Formula, Symmetry, Functional, Result
Ta-V-Mo-Cu compound TaVMoCu, F-43m, GGA-PBEsol, V/N 15 A^3/atom
GaAl2As2Bi, Cm, HSE, calculated minimum direct band gap 0.854 eV